First-principles data

Calculations on Co2ZnGe2 [P-3m1] with SCAN yield a V/N of 13.1 A^3/atom.